Calculated properties

* Zn4InAl5S12 (space group P1): r2SCAN hole self-trapping energy 0.78 eV, depth of the self-trapped hole's level 1.86 eV
* chromium titanium oxide CrTi₂₃O₄₈ (space group #47): r²SCAN+U density 4.26 g/cm³, energy above competing phases 15 meV/atom
* FePd₁₃ intermetallic (space group #12), (310)-oriented surface: r2SCAN surface energy 1.7 J/m2
* MgAl6TcSi16O40(O2)4 (space group P1): r²SCAN+rVV10 shear modulus 37 GPa, Young's modulus 92 GPa
* indium vanadium chloride In₂V₃Cl₈ (space group #12): r²SCAN+rVV10 shear modulus 10 GPa, Young's modulus 25 GPa
* Nb₄Hf₂Ge₆Sb₅Te (space group #99): r2SCAN shear modulus 78 GPa, Young's modulus 190 GPa
* CuPt-ordered In₂AsP: the study of doping limits (r²SCAN, against HSE06's band edges) p-type doping limit above the valence-band top -0.48 eV, n-type doping limit below the conduction-band bottom -1.06 eV
* BaLiTeF (space group #129): HSE06 theoretical least direct gap 3.38 eV, theoretical band gap with spin-orbit coupling 3.09 eV, density 4.88 g/cm³, energy above competing phases 56 meV/atom
* bismuth copper oxide BiCuO₂ (space group #15): r2SCAN shear modulus 14 GPa, Young's modulus 37 GPa
* Sn2GeO6 (space group Pbcn): HSE06 volume 11 Å³/atom
* praseodymium osmium silicide PrOsSi (space group #62): r2SCAN (remark: 4f moments left out) magnetic moment 0.0 μB/atom
* AcGe3 (space group R-3m): r2SCAN bulk modulus 64 GPa
* scandium bismuth arsenide Sc₃BiAs (space group #129): r2SCAN density 6.04 g/cm³, energy above competing phases 53 meV/atom, cohesive energy 4.44 eV/atom, states at Fermi level 0.38 per eV per atom
* Ga₃Al₂O₁₀As (space group #148): r²SCAN+rVV10 (remark: or more) hole mass in the heaviest direction 50 mₑ
* Na₂CN₂ (space group #12): r2SCAN shear modulus 24 GPa, Young's modulus 61 GPa
* LiNbSeS (space group R3m): r²SCAN+rVV10 magnetic moment 0.0 μB/atom
* magnesium zinc selenide MgZn₃Se₄ (space group #121): r²SCAN+rVV10 shear modulus 25 GPa, Young's modulus 67 GPa
* Sc₄KSbAs₂Te₂ (space group #166): r2SCAN volume 26 Å³/atom
* YNi2Zn3 (space group P6/mmm), (30-31) surface: RPBE (remark: on (30−31), next to Ni and Y) barrier to splitting gaseous N2 in RPBE 0.73 eV, barrier to splitting adsorbed N2 in RPBE 1.25 eV, transition-state energy for splitting N2 in RPBE 0.73 eV
* Ti₁₂O₂₅ (space group #8): HSE06 theoretical least direct gap 3.91 eV
* ScAsS₃ (space group #62): HSE06 theoretical least direct gap 1.49 eV, theoretical band gap with spin-orbit coupling 1.49 eV, density 2.98 g/cm³, energy above competing phases 51 meV/atom
* vanadium cobalt beryllium silicide V₃Co₄Be₇Si (space group #225), (331)-oriented surface: r2SCAN surface energy 3.0 J/m2
* MnLi₃₁O₈Cl₁₆ (space group #99): r2SCAN density 2.16 g/cm³, energy above competing phases 61 meV/atom, cohesive energy 3.66 eV/atom
* InZn₁₇Cd₁₇RbSe₃₆ (space group #1): HSEsol density 5.51 g/cm³, energy above competing phases 40 meV/atom